* half-Heusler IrTaGe, (110) slab, d_slab = 10.5 Å: r2SCAN+D3(BJ) surface energy 2.95 J/m2
* PtHfSr2O6 (space group C2/m), neutral point defect Pt_Sr, 30-atom supercell, elemental reference states: r2SCAN formation energy 8.32 eV
* Chevrel-phase SnMo6Se8, neutral point defect Mo_i, 30-atom supercell: r2SCAN (remark: doubtful: the average over energy may be far from the value at the Fermi level itself, and can even change the other way) density of states within about 0.4 eV of the Fermi level 0.297 states/eV per atom
* SrGeV2O8 (space group P-3): HSE06 calculated widest gap near the Fermi level 4.805 eV, calculated gap between filled and empty levels 4.805 eV
* Au (space group R-3m), neutral O interstitial, 27-atom cell, from the pure elements: HSE06+D3(BJ) (remark: doubtful: it includes the strain energy of another functional's geometry) formation energy 2.03 eV
* GaIr3Y2 (space group R-3m), point defect Al_Ga, 1-in-4 replacement: HSE12s+SOC density of states within about 0.4 eV of the Fermi level 0.493 states/eV per atom
* Ni2TiSi3 (space group I4/mmm), (101) slab, d_slab = 3.7 Å: r2SCAN mean distance to the nearest neighbour 2.274 Å, distance between the film's outermost nuclei 3.443 Å, shortest distance between two atoms 2.228 Å
* Ni2CeGe2 (space group I4/mmm): PBEsol+SOC density of states within about 0.4 eV of the Fermi level 1.894 states/eV per atom, largest spin moment on one atom 0.129 μB, largest orbital moment on one atom, in size 0.130 μB
* Zr2HfPb3O9 (space group P3m1), point defect Sr_Pb (site 3 of 3), 1-in-9 replacement: mTASK calculated widest gap near the Fermi level 5.038 eV, calculated gap between filled and empty levels 5.038 eV
* Sr3CaO12 (space group C2): HSE06 formation energy -1.43 eV/atom
* NbGe (space group P213), (001) surface, 10.2 Å film: r2SCAN+SOC surface energy 1.78 J/m2
* Mo8V3 (space group C2/m): SevenNet-l3i5 (machine-learned potential) shear modulus (Hill average) 43.84 GPa, Young's modulus (Hill average) 124.3 GPa, Poisson's ratio (Hill average) 0.418, longitudinal speed of sound in a polycrystal 5.845 km/s, transverse speed of sound in a polycrystal 2.191 km/s, elastic Debye temperature 298.7 K